Calculated properties

Experiment gives AlAs (F-43m) a formation enthalpy of -27 kcal/mol, or -0.585 eV/atom. With r2SCAN+D3(BJ), we obtain for wurtzite aluminum arsenide in #186 (remark: doubtful: it includes the strain energy of another functional's geometry) an E_f of -0.60 eV/atom. With DFT-PBEsol, we obtain for bismuth phosphide (BiP) in #186 an E_f of 0.24 eV/atom. Calculations on cobalt nickel silicide (CoNi3Si4) in #146 with DFT (LDA) (remark: doubtful: it includes the strain energy of another functional's geometry) yield an E_f of -0.50 eV/atom. With RPBE, we obtain for Sn3GeSi2N8 in Pm (remark: doubtful: it includes the strain energy of another functional's geometry) an E_f of 0.17 eV/atom.